Computed values

r2SCAN+rVV10 gives the reaction P-O + H2S → P-SH + H-O of one molecule with one P-O bond in amorphous Si₂₈B₆P₄O₇₅ (BPSG, 3 B : 2 P : 14 Si) (single bond site chosen for a low-lying transition state (P–O, 1.58 Å), P attacked with 4 O bonded, O leaving with 1 P and 1 Si bonded at 131° to the bond, molecule in place but unreacted) (remark: the glass is a bond-switching model) a distance from the attacked P to the leaving O of 1.58 Å, a distance from the attacked P to the molecule's S of 5.80 Å, a distance from the molecule's S to the transferred H of 1.34 Å and a distance from the leaving O to the transferred H of 5.72 Å.